Computed values

SnGe3SeTe3 (No. 8), Ge_Sn (q = 0), supercell of 48 atoms | HSE06 | calculated maximum bandgap in the neighbourhood of the Fermi energy 0.475 eV | calculated occupied-unoccupied gap 0.475 eV